DFT results

DFT (LDA) predicts that InAlGa2TeSe3 (No. 8) (+0.8% isotropic strain within the (100) plane) has a ΔE vs. the undeformed cell of 0.997 meV atom⁻¹ and a mean in-plane stress (negative in compression) of 0.744 GPa.
DFT (r2SCAN) predicts that Ga2Al3P4As (No. 44) (+2.4% biaxial (010) strain at constant perpendicular cell length) has a ΔE vs. the undeformed cell of 15.15 meV atom⁻¹ and a mean in-plane stress (negative in compression) of 4.607 GPa.
rVV10+SOC predicts that Ga3AlP2Sb2 (No. 35) (ε_[001] = +4.5%, uniaxial) has a ΔE vs. the undeformed cell of 11.11 meV atom⁻¹ and a σ (uniaxial, tension positive) of 3.191 GPa.
DFT-PBEsol gives 4H-zinc sulfide ([0001] axis strained by +1.6%, remaining dimensions unchanged) a ΔE vs. the undeformed cell of 1.960 meV atom⁻¹ and a σ (uniaxial, tension positive) of 2.274 GPa.
r2SCAN+D3(BJ) gives WSTe (No. 160) (+2% biaxial (0001) strain at constant perpendicular cell length) a ΔE vs. the undeformed cell of 11.68 meV atom⁻¹ and a mean in-plane stress (negative in compression) of 4.164 GPa.
mBEEF predicts that KAlSeTe (No. 24) (ε_[010] = +2.4%, uniaxial) has a ΔE vs. the undeformed cell of 2.305 meV atom⁻¹ and a σ (uniaxial, tension positive) of 0.945 GPa.
hybrid DFT (HSE06) predicts that InAlPSb (R3m) (+2.4% uniaxial strain along [1-100]) has a ΔE vs. the undeformed cell of 4.485 meV atom⁻¹ and a σ (uniaxial, tension positive) of 2.154 GPa.
r2SCAN+D4 predicts that CaF2 (calcium fluoride) (No. 225) (ε_[110] = -2%, uniaxial) has a ΔE vs. the undeformed cell of 1.787 meV atom⁻¹ and a σ (uniaxial, tension positive) of -2.145 GPa.
DFT (r2SCAN) predicts that CdZn3S3Te (No. 156) ([1-100] axis strained by +1.5%, remaining dimensions unchanged) has a ΔE vs. the undeformed cell of 1.571 meV atom⁻¹ and a σ (uniaxial, tension positive) of 1.427 GPa.
DFT (LDA) predicts that zinc-blende gallium antimonide (-3% isotropic strain within the (110) plane) has a ΔE vs. the undeformed cell of 19.49 meV atom⁻¹ and a mean in-plane stress (negative in compression) of -3.838 GPa.
rigid-ion Morse (force field) gives ordered Mg0.25Zn0.75O (No. 65) (ε_[100] = -3.6%, uniaxial) a ΔE vs. the undeformed cell of 11.38 meV atom⁻¹ and a σ (uniaxial, tension positive) of -11.34 GPa.
DFT-PBEsol gives MgAs2O6 (P-31m) (-2.4% uniaxial strain along [11-20], other dimensions held) (remark: doubtful: two programs disagree under PBEsol) a ΔE vs. the undeformed cell of 6.617 meV atom⁻¹.
MACE-MPA-0 (machine-learned potential) gives GaSnSb (No. 164) (ε_[1-100] = +1.5%, uniaxial) a ΔE vs. the undeformed cell of 0.950 meV atom⁻¹ and a σ (uniaxial, tension positive) of 0.630 GPa.
DFT (r2SCAN) gives ordered AlP0.2Sb0.8 (No. 82) (-1.2% isotropic strain within the (001) plane) a ΔE vs. the undeformed cell of 2.451 meV atom⁻¹ and a mean in-plane stress (negative in compression) of -1.211 GPa.
DFT-PBEsol gives indium vanadate-V (+1.5% biaxial (100) strain at constant perpendicular cell length) a ΔE vs. the undeformed cell of 5.622 meV atom⁻¹ and a mean in-plane stress (negative in compression) of 5.307 GPa.
PET-OMat-S (machine-learned potential) predicts that Sc4HfTiIr6 (No. 12) (+1% biaxial (100) strain at constant perpendicular cell length) has a ΔE vs. the undeformed cell of 4.051 meV atom⁻¹ and a mean in-plane stress (negative in compression) of 3.778 GPa.
MACE-MPA-0 (machine-learned potential) predicts that Na2PbHgCl6 (No. 146) (ε_[1-100] = -1.5%, uniaxial) has a ΔE vs. the undeformed cell of 0.375 meV atom⁻¹ and a σ (uniaxial, tension positive) of -0.291 GPa.
MACE-MPA-0 (machine-learned potential) predicts that Sr4NiPtCu2P4 (No. 44) (+1% isotropic strain within the (001) plane) has a ΔE vs. the undeformed cell of 1.728 meV atom⁻¹ and a mean in-plane stress (negative in compression) of 1.293 GPa.
DFT-PBEsol gives chalcopyrite silver indium telluride (-2.4% isotropic strain within the (100) plane) a ΔE vs. the undeformed cell of 5.176 meV atom⁻¹ and a mean in-plane stress (negative in compression) of -1.058 GPa.
PET-MAD-S 1.6 (machine-learned potential) predicts that In2TiF6 (No. 12) ([001], [010] shear strain component = +3%) has a ΔE vs. the undeformed cell of 0.125 meV atom⁻¹ and a shear stress of 0.057 GPa.
DFT-PBEsol gives ScBiO3 (No. 9) (-3% isotropic strain within the (001) plane) a ΔE vs. the undeformed cell of 12.63 meV atom⁻¹ and a mean in-plane stress (negative in compression) of -5.295 GPa.
PET-OMat-S (machine-learned potential) gives Hf4IrAu (No. 123) (ε_[001] = +2%, uniaxial) a ΔE vs. the undeformed cell of 2.341 meV atom⁻¹ and a σ (uniaxial, tension positive) of 1.856 GPa.
PET-MAD-S 1.6 (machine-learned potential) predicts that TiRh3 (No. 221) (ε_[111] = -3%, uniaxial) has a ΔE vs. the undeformed cell of 16.60 meV atom⁻¹ and a σ (uniaxial, tension positive) of -12.79 GPa.
DFT (r2SCAN) predicts that KBiO2 (No. 15) (+3% isotropic strain within the (010) plane) has a ΔE vs. the undeformed cell of 10.10 meV atom⁻¹ and a mean in-plane stress (negative in compression) of 2.767 GPa.